Computed values

1. NaMgBeF5 (C2/c): DFT-HSE06 calculated minimum direct energy gap 9.53 eV